L12 VCo3, W_Co, 1 in every 24 substituted / DFT-PBEsol / energy of substitution: 1.1 eV